CuAl2 (I4/mcm), free-standing 0.57 nm thick (110) film, 5 atomic layers, both faces Al-terminated and cut 1.35 Å above the next Al layer, with 4.9 H atoms/nm² adsorbed in an ordered layer on the top face by r2SCAN meta-GGA => relaxed interlayer spacing (layers 1 and 2 from the top) 1.476 Å, relaxed interlayer spacing (layers 2 and 3 from the top) 0.628 Å, relaxed interlayer spacing (layers 3 and 4 from the top) 0.912 Å
TiSi<sub>2</sub> (Fddd), free-standing (001) slab, 2.98 nm thick,, a < b < c, 14 atomic layers thick by r2SCAN meta-GGA => relaxed interlayer spacing (layers 1 and 2 from the top) 2.120 Å, relaxed interlayer spacing (layers 2 and 3 from the top) 2.142 Å, relaxed interlayer spacing (layers 3 and 4 from the top) 2.124 Å
NiAl (Pm-3m), free-standing (100) slab, 0.43 nm thick,, 3 atomic planes thick, aluminum outermost on each side by r2SCAN meta-GGA => relaxed interlayer spacing (layers 1 and 2 from the top) 1.413 Å, relaxed interlayer spacing (layers 2 and 3 from the top) 1.413 Å
Al<sub>3</sub>Sc (Pm-3m), free-standing (111) slab, 0.94 nm thick,, 4-atomic-layer-thick film by r2SCAN meta-GGA => relaxed interlayer spacing (layers 1 and 2 from the top) 2.420 Å, relaxed interlayer spacing (layers 2 and 3 from the top) 2.408 Å, relaxed interlayer spacing (layers 3 and 4 from the top) 2.420 Å
CoSi<sub>2</sub> (Fm-3m), free-standing (111) slab, 2.97 nm thick,, 29-layer slab, Si-terminated on both sides, outermost Si–Si interlayer spacing 1.53 Å before relaxation by r2SCAN meta-GGA => relaxed interlayer spacing (layers 1 and 2 from the top) 1.421 Å, relaxed interlayer spacing (layers 2 and 3 from the top) 0.863 Å, relaxed interlayer spacing (layers 3 and 4 from the top) 0.827 Å
Cu (Fm-3m), free-standing (100) slab, 0.72 nm thick,, slab of 4 atomic layers, ordered N adlayer (7.8 atoms/nm²) on the top surface by r2SCAN meta-GGA (remark: the adsorbed layer is unstable against desorbing as molecules) => relaxed interlayer spacing (layers 1 and 2 from the top) 1.950 Å, relaxed interlayer spacing (layers 2 and 3 from the top) 1.806 Å, relaxed interlayer spacing (layers 3 and 4 from the top) 1.742 Å
Rh (Fm-3m), free-standing (100) slab, 0.76 nm thick,, slab of 4 atomic layers, ordered O adlayer (6.9 atoms/nm²) on the top surface by r2SCAN meta-GGA => relaxed interlayer spacing (layers 1 and 2 from the top) 1.942 Å, relaxed interlayer spacing (layers 2 and 3 from the top) 1.888 Å, relaxed interlayer spacing (layers 3 and 4 from the top) 1.821 Å
CoAl (Pm-3m), free-standing 3.99 nm thick (110) film, 20 atomic layers by DFT (PBEsol) => relaxed interlayer spacing (layers 1 and 2 from the top) 2.012 Å, relaxed interlayer spacing (layers 2 and 3 from the top) 1.992 Å, relaxed interlayer spacing (layers 3 and 4 from the top) 1.996 Å
Ir (Fm-3m), free-standing (111) slab, 1.78 nm thick,, 8-atomic-layer-thick film by r2SCAN meta-GGA => relaxed interlayer spacing (layers 1 and 2 from the top) 2.173 Å, relaxed interlayer spacing (layers 2 and 3 from the top) 2.210 Å, relaxed interlayer spacing (layers 3 and 4 from the top) 2.236 Å
Ru (P6<sub>3</sub>/mmc), free-standing (0001) slab, 2.35 nm thick,, 11-atomic-layer-thick film by r2SCAN meta-GGA => relaxed interlayer spacing (layers 1 and 2 from the top) 2.051 Å, relaxed interlayer spacing (layers 2 and 3 from the top) 2.135 Å, relaxed interlayer spacing (layers 3 and 4 from the top) 2.141 Å
MoSi<sub>2</sub> (I4/mmm), free-standing (110) slab, 1.36 nm thick,, 6-atomic-layer-thick film by r2SCAN meta-GGA => relaxed interlayer spacing (layers 1 and 2 from the top) 2.220 Å, relaxed interlayer spacing (layers 2 and 3 from the top) 2.273 Å, relaxed interlayer spacing (layers 3 and 4 from the top) 2.260 Å
TaN (P-6m2), free-standing 1.17 nm thick (11-20) film, 8 atomic layers by r2SCAN meta-GGA (remark: magnetic here, unlike the bulk, perhaps spuriously) => relaxed interlayer spacing (layers 1 and 2 from the top) 1.339 Å, relaxed interlayer spacing (layers 2 and 3 from the top) 1.495 Å, relaxed interlayer spacing (layers 3 and 4 from the top) 1.466 Å
Ta (Im-3m), free-standing (110) slab, 1.17 nm thick,, slab of 5 atomic layers, ordered Cl adlayer (6.5 atoms/nm²) on the top surface by r2SCAN meta-GGA => relaxed interlayer spacing (layers 1 and 2 from the top) 2.278 Å, relaxed interlayer spacing (layers 2 and 3 from the top) 2.326 Å, relaxed interlayer spacing (layers 3 and 4 from the top) 2.348 Å